First-principles data

compound  space group  measured  theory  bulk modulus [GPa]
CoNi2Mn  P2/m  -  SevenNet-l3i5 (machine-learned potential)  150
ScTi3O4  Cmmm  -  MACE-MPA-0 (machine-learned potential)  214
Fe3CoNi8  Pmmm  -  EAM (force field)  159
Li4SrS2Br2  P4/mmm  -  PBE  28
CuGaTe2  R3m  CuGaTe2 (chalcopyrite, I-42d): bulk modulus 44 GPa  PET-MAD-S 1.6 (machine-learned potential)  50
MgPbAs2  P3m1  -  PET-OMAD-S (machine-learned potential)  39
Hg3ZnSSe3  R3m  -  PET-OMat-S (machine-learned potential)  46
CdHg2Zn3Te6  Cm  -  Stillinger-Weber (force field)  49